Computed values

Within DD-PBE0 on HSE06 geometries, Ca on Al's site next to interstitial H in α-Al2O3 in R-3c (charge +2, spin 1, about C1 symmetry, nucleus: Ca with 6 O at 2.08 to 2.42 Å, part of the defect, 4.11 Å from the atom with the most spin) (remark: the isotropic part lacks core polarization) is found to have an isotropic ⁴³Ca hyperfine coupling a of -13.5 MHz and an anisotropic ⁴³Ca hyperfine constant b (A∥ = a + 2b) of -1.55 MHz.
Within harmonic transition-state theory on RPBE//rev-vdW-DF2, the reaction Pt(CH3)2(cod)* → Pt(cyclo[CH2CH2CHCHCH2CHCHCH])(CH3)2* + H* on Pt(111) (cod: 1,5-cyclooctadiene) (remark: it probably has a faster way to split; the reactant is unbound in this method, so this means little) is found to have a 200 °C forward rate constant, log10(k/s⁻¹) of 10.2, a 300 °C forward rate constant, log10(k/s⁻¹) of 10.9 and a 400 °C forward rate constant, log10(k/s⁻¹) of 11.4.
Within harmonic transition-state theory on rev-vdW-DF2, the reaction H2O* → OH* + H* on Ir(211) precovered with 9.1 O per nm² (1.09 nm² cell) (remark: this method missed its lab check on clean surfaces' barriers; the layer has a lower arrangement that the search missed; the search may have missed a lower arrangement of the layer) is found to have a 200 °C forward rate constant, log10(k/s⁻¹) of -0.2, a 300 °C forward rate constant, log10(k/s⁻¹) of 2.1, a 400 °C forward rate constant, log10(k/s⁻¹) of 3.7 and a log10(reaction probability per collision from the gas) at 300 °C, site blocking by the layer ignored of -5.9.
Within LAK on r2SCAN geometries, an O atom (bonded to 2 In and 1 Ga; 3.94 Å from the defect) at interstitial H (charge -1; as H on metal; nearest metals In at 1.9 Å, In at 2.0 Å, Ga at 3.2 Å, Ga at 3.2 Å and In at 3.5 Å) in amorphous In-Ga mixed oxide with a molar In-to-Ga ratio of 1:2 (remark: such values missed their lab check; a learned potential made the glass; usually not the lowest form at this charge; includes a lasting rearrangement of the glass) is found to have a C_Q(¹⁷O) of 5.24 MHz.
(La, Cl)-codoped Pbcn Hf<sub>0.5</sub>Zr<sub>0.5</sub>O<sub>2</sub> with 6.25% of the cations replaced by La and 3.12% of the anions by Cl (stress-free, Hf<sub>15</sub>Zr<sub>15</sub>La<sub>2</sub>O<sub>62</sub>Cl<sub>2</sub> SQS supercell, one configuration) was studied in DFT (PBEsol) (remark: not checked against measurements), where its shortest cell edge in the pseudocubic setting equals 5.043 Å, its second-longest pseudocubic lattice parameter equals 5.231 Å and its longest cell edge in the pseudocubic setting equals 5.615 Å.
The reaction O-SiMeCl2* + NH3 → O-SiMeCl(NH2)* + HCl (co-reactant's ligand exchange; following O-H* + SiMeCl3 → O-SiMeCl2* + HCl; the grafted Si is bonded to one O of the surface) on α-cristobalite SiO<sub>2</sub>(101) at a hydroxyl coverage of 4.9 nm⁻² (one OH per silanol Si) (calculated in a cell of 1.63 square nanometers) was studied in r2SCAN+rVV10, where its E<sub>HOMO</sub> − E<sub>vac</sub> of the slab before the reaction step equals -7.94 eV, its lowest unoccupied eigenvalue of the slab prior to the step (E<sub>vac</sub> = 0) equals -1.35 eV, its post-reaction HOMO level of the slab relative to E<sub>vac</sub> (any gaseous by-product removed) equals -7.38 eV and its E<sub>LUMO</sub> of the reacted slab vs. vacuum (any gas-phase product removed) equals -1.36 eV.
Within LAK on r2SCAN geometries, an O atom (bonded to 1 In, 1 Ga and 1 Zn; 2.76 Å from the defect) at an O vacancy with two H 2.2 and 4.7 Å away (charge +2; as one H on metal and a hydroxyl; the missing O was bonded to 2 In, 1 Ga and 1 Zn; the metals nearest to the vacant site are Zn at 2.0 Å, Ga at 2.1 Å, In at 2.5 Å, In at 2.9 Å and Ga at 3.2 Å) in non-crystalline In–Ga–Zn oxide with [In]:[Ga]:[Zn] = 1:2:1 (remark: such values missed their lab check; a learned potential made the glass) is found to have a C_Q(¹⁷O) of 3.99 MHz.
Within hybrid DFT (HSE06), Au on Ga's site in wurtzite GaN in P63mc (charge +1, spin 3/2, about C3v symmetry, nucleus: Au with 4 N at 2.12 Å, part of the defect and with the most spin) (remark: transition-metal guests' couplings missed their lab check; the orbital term is left out, and may be large) is found to have a ¹⁹⁷Au Fermi contact term a<sub>iso</sub> of -142 MHz and a dipolar part T of the ¹⁹⁷Au hyperfine coupling (A∥ = a<sub>iso</sub> + 2T) of 0.36 MHz.
a near-interface V_O–F defect in the m-HfO<sub>2</sub>(001)/a-SiO<sub>2</sub> stack (in the amorphous SiO<sub>2</sub>, 2.0 Å away from interface 1) was studied in DFT (r2SCAN) (remark: one site in one model; a nearby site is lower; a lower state of another sort isn't counted; not checked against measurements), where its binding energy (positive if bound) relative to a free F atom (Fermi level at the CBM of monoclinic HfO2) equals 6.94 eV.
the reaction Si3H8* → SiH3SiH2* + SiH3* on Si-terminated IrSi(011) (axes b < a < c) precovered with 8.9 Cl per nm² (1.57 nm² of surface per periodic cell) was studied in optB88-vdW//rev-vdW-DF2 (remark: not checked against measurements), where its reaction energy relative to isolated adsorbed species, without coadsorbate interactions equals -1.59 eV.
Within r2SCAN+rVV10 on rescaled r2SCAN geometries, Cl at a vacancy trap on the Al sublattice of AlNTi<sub>2</sub> in P6<sub>3</sub>/mmc, hexagonal (Cl coordinated by 3 Ti) (remark: not checked against measurements) is found to have an E<sub>b</sub> of interstitial Cl to the vacancy (no ZPE, E<sub>b</sub> > 0 for attraction) of 3.79 eV and an E<sub>b</sub>(Cl–vacancy) for interstitial Cl (positive = bound, incl. r²SCAN ZPE) of 3.81 eV.
Within rev-vdW-DF2//r2SCAN+rVV10, the reaction Ga* + 3 F* + 2 CH3OH(g) → GaF(OCH3)2(g) + 2 HF(g) at the added Ga atom (originally bonded to 6 F) on (01-12) GaF<sub>3</sub> with one additional GaF<sub>3</sub> unit (simulation cell with a 2.01 nm² cross-section parallel to the surface) (remark: r2SCAN+rVV10 missed its lab check on which materials etch) is found to have a total reaction energy per atom removed of 2.57 eV.
Within LAK on r2SCAN geometries, an O atom (bonded to 2 In and 1 Ga; to 2 In, 1 Ga and 1 Zn without the defect; 2.51 Å from the defect) at an O vacancy (charge +2; the missing O was bonded to 4 In; nearest metals In at 2.3 Å, In at 2.5 Å, In at 2.6 Å, Zn at 3.2 Å and In at 3.4 Å) in non-crystalline In–Ga–Zn oxide with [In]:[Ga]:[Zn] = 4:2:3 (remark: such values missed their lab check; a learned potential made the glass) is found to have a C_Q(¹⁷O) of 4.64 MHz.
Within r2SCAN+rVV10, an S atom (in SH; bonded to H, and to 2 Zn of the surface) of reacted H2S (split into SH (on Zn) and H (on O)) on bare wurtzite ZnO(10-10) surface (areal coverage of 0.75 per square nanometer) (remark: other products may be lower) is found to have a bond distance R(S–H) of 1.35 Å, a length of the shortest bond from sulfur to surface zinc of 2.34 Å, a d<sub>max</sub>(S–Zn) to the surface of 2.43 Å and a vertical position with respect to the top non-H surface atom prior to adsorption of 1.9 Å.
Within rev-vdW-DF2, Ir in place of one Si atom 1.4 Å below the Si-terminated NiSi2(111) surface is found to have a vertical offset of Ir above the highest atoms of the clean substrate of -1.52 Å, a Δr(Ir) relative to the lattice site of 0.08 Å, a r(Ir–nearest Si) of 2.50 Å, a r(Ir–nearest Ni) of 2.56 Å, a net Bader charge of Ir of -0.99 e and a maximum atomic displacement d<sub>max</sub> in the host of 0.31 Å.
Within DFT (r2SCAN), layered hexagonal (held flat) AlN with Mg on 12.5% of the cation sites and Hf on 12.5% of the cation sites, with the dopants filling adjacent basal planes in turn (fully relaxed Al<sub>36</sub>Mg<sub>6</sub>Hf<sub>6</sub>N<sub>48</sub> supercell) (remark: not checked against measurements) is found to have an a-axis length of 3.416 Å and a lattice parameter c of 4.199 Å.
Within ωB97X-D3(BJ), gaseous WBrCl5 is found to have a dipole moment of 0.23 D.
An O atom (bonded to O, and to Si of the surface; one of 2 alike) of intact adsorbed O3 on clean (10-10) surface of β-Si<sub>3</sub>N<sub>4</sub> (areal coverage of 0.76 per square nanometer) was studied in r2SCAN ΔSCF on r2SCAN+rVV10 geometries (remark: not checked against measurements; a bond of the surface opens; less sure, as electrons probably drifted into a level that the hole pulls down), where its O 1s binding energy minus that of O bonded to O in gaseous O<sub>3</sub> equals -3.47 eV and its final-state contribution to the O 1s core-level shift relative to O bonded to O in gas-phase O<sub>3</sub> equals -2.34 eV.
layered hexagonal (held flat) Al0.75Sc0.25N with C on 2.08% of the anion sites and O on 2.08% of the anion sites (stress-free, Al<sub>36</sub>Sc<sub>12</sub>CN<sub>46</sub>O SQS supercell, one configuration) was studied in HSE06 on r2SCAN+rVV10 geometries (remark: not checked against measurements), where its valence band top measured from that of the wurtzite phase, using anion alignment equals 0.82 eV and its LUMO level relative to the wurtzite phase's LUMO, aligned at the anions equals -0.32 eV.
Within DFT (r2SCAN), the 60 Ga atoms in amorphous Ga-Zn mixed oxide with a molar Ga-to-Zn ratio of 5:1 (defect-free, melt-quenched sample 4) (remark: such values missed their lab check; a learned potential made the glass) is found to have a ⁷¹Ga C_Q magnitude averaged over all sites of 16.4 MHz, a magnitude of the ⁷¹Ga quadrupole coupling constant C_Q averaged over the 31 atoms with 4 O nearest neighbors of 17.8 MHz and a magnitude of the ⁷¹Ga quadrupole coupling constant C_Q averaged over the 28 atoms with 5 O nearest neighbors of 15.3 MHz.
diffusion of the pair of substitutional Cl and a vacancy on Al sites along the coincidence interface of Al3Sc(111) with Si-terminated 3C-SiC(111) (surface cell ratio 4:13, misorientation 13.9°, ε1 = 4.1% and ε2 = 4.1% in SiC) was studied in DFT (PBEsol) (remark: the same calculation in r2SCAN missed its lab check; an idealized interface), where its E<sub>segr</sub> vs the same defect in bulk Al<sub>3</sub>Sc (<0 = bound) equals -1.77 eV.
Within ωB97X-D3(BJ), the product complex of the gas-phase ligand exchange MoO2I2 + Al(N(CH3)2)3 → MoO2(N(CH3)2)I + Al(N(CH3)2)2I (S = 0) is found to have an Al-I bond distance (bond that forms during the reaction) of 2.49 Å and an Al-I Mayer bond order (bond formed by the reaction) of 1.10.
Within harmonic transition-state theory on r2SCAN+rVV10//rev-vdW-DF2, the ALD surface step SiH<sub>4</sub>* + Cl* → SiH<sub>3</sub>* + HCl* on Ru(0001) with 5.9 nm⁻² of preadsorbed Cl (1.02 nm² of surface per periodic cell) (remark: the same calculation in rev-vdW-DF2 missed its lab check on clean surfaces' barriers; may be too fast, as any rise to the separated fragments isn't counted) is found to have a base-10 logarithm of the per-site reverse rate constant in s⁻¹ at 300 °C and unit coverages of 3.5.
Within HISS, O vacancy in the vicinity of the a-SiO<sub>2</sub>/a-La<sub>2</sub>O<sub>3</sub> interface (2.4 Å into a-La<sub>2</sub>O<sub>3</sub> from interface 1, 3 La neighbors (E<sub>F</sub> = E<sub>VBM</sub> of a-La<sub>2</sub>O<sub>3</sub>, μ set by O<sub>2</sub> molecules)) (remark: one site in one model; a lower structure may be missing; not checked against measurements) is found to have an E<sub>form</sub>(q = +2) of -2.18 eV.